Au$_{2}$CuPd$_{8}$ (space group C2/m) by r2SCAN meta-GGA → formation enthalpy -0.05 eV atom⁻¹
MoSiB (space group Cmcm) by r2SCAN meta-GGA → formation enthalpy -0.29 eV atom⁻¹
Lu$_{4}$Ba$_{3}$O$_{9}$ (space group R32) by r2SCAN+rVV10 → formation enthalpy -3.54 eV atom⁻¹
Sc$_{6}$C$_{3}$Se$_{2}$ (space group C2/m) by r2SCAN meta-GGA → formation enthalpy -1.18 eV atom⁻¹
TiGe16Si15S48 (space group P1) by r2SCAN+D4 → formation enthalpy -0.57 eV atom⁻¹
honeycomb sodium iridate by r2SCAN meta-GGA → formation enthalpy -1.37 eV atom⁻¹
CoHg8As7P8 (space group P1) by r2SCAN meta-GGA → formation enthalpy 0.08 eV atom⁻¹
ZnErKO$_{3}$ (space group Cmcm) by r2SCAN meta-GGA → formation enthalpy -2.49 eV atom⁻¹
AlLi$_{5}$Si$_{2}$O$_{8}$ (space group C2) by r2SCAN meta-GGA → formation enthalpy -2.78 eV atom⁻¹
Bi$_{2}$SrNa (space group P4/nmm) by r2SCAN+rVV10 → formation enthalpy -0.59 eV atom⁻¹
SnGeO4 (space group P21/c) by HSE06 hybrid DFT → formation enthalpy -1.65 eV atom⁻¹
CuYOSe (space group P4/nmm) by r2SCAN meta-GGA → formation enthalpy -2.18 eV atom⁻¹
magnesium orthoarsenate (space group Cmce) by r2SCAN+U → formation enthalpy -2.32 eV atom⁻¹; vs experiment: Mg3(AsO4)2 (phase not stated): formation enthalpy = -3091.3 kJ/mol (298 K)
NbBi$_{7}$La$_{8}$Ca$_{8}$Ba$_{8}$O$_{48}$ (space group C2/m) by r2SCANh → formation enthalpy -2.70 eV atom⁻¹
BiCrO3 (space group Pnma) by HSE06 hybrid DFT → formation enthalpy -1.69 eV atom⁻¹
Pt$_{2}$Mg$_{9}$Sr (space group I4$_{1}$/amd) by r2SCAN meta-GGA → formation enthalpy -0.41 eV atom⁻¹
Mo$_{4}$GaSe$_{8}$ (space group F$\bar{4}$3m) by r2SCAN meta-GGA → formation enthalpy -0.70 eV atom⁻¹
lithium samarium tungstate (space group I$\bar{4}$) by r2SCAN meta-GGA → formation enthalpy -2.72 eV atom⁻¹
AlInCu$_{2}$S$_{4}$ (space group I$\bar{4}$) by HSE06 hybrid DFT → formation enthalpy -0.81 eV atom⁻¹
LaIr (space group P63/mmc) by r2SCAN meta-GGA → formation enthalpy -0.80 eV atom⁻¹
Nd5Se2S2 (space group R-3m) by r2SCAN meta-GGA → formation enthalpy -1.93 eV atom⁻¹
cubic antiperovskite Ba$_{3}$SbN (space group Pm$\bar{3}$m) by r2SCAN meta-GGA → formation enthalpy -1.03 eV atom⁻¹
AlSc$_{3}$C$_{3}$ (space group Pmma) by r2SCAN+rVV10 → formation enthalpy -0.57 eV atom⁻¹
Cu$_{3}$Ti (space group Pm$\bar{3}$m) by r2SCAN+rVV10 → formation enthalpy 0.12 eV atom⁻¹
Ti$_{2}$HfN$_{2}$ (space group R$\bar{3}$m) by r2SCAN meta-GGA → formation enthalpy -1.61 eV atom⁻¹
As$_{3}$Se$_{4}$ (space group R$\bar{3}$m) by r2SCAN+rVV10 → formation enthalpy 0.00 eV atom⁻¹
CdI2-type manganese diiodide by r2SCAN+rVV10 → formation enthalpy -0.81 eV atom⁻¹; vs experiment: formation enthalpy = -248 kJ/mol (298 K)
InZnCa (space group Pnma) by r2SCAN meta-GGA → formation enthalpy -0.47 eV atom⁻¹
ZrYGe (space group I4/mmm) by r2SCAN meta-GGA → formation enthalpy -0.79 eV atom⁻¹
FeTbSi (space group P4/nmm) by r2SCAN meta-GGA → formation enthalpy -0.55 eV atom⁻¹
Ta$_{2}$AlO$_{6}$ (space group P4$_{2}$/mnm) by GGA-PBEsol → formation enthalpy -2.87 eV atom⁻¹
InAl31Ge16Te16 (space group P2) by HSEsol → formation enthalpy -0.26 eV atom⁻¹